Calculated properties

We ran r2SCAN on In3 Mg2 Zn2 (Cmmm) and found that its states at the Fermi level is 0.35 per eV per atom.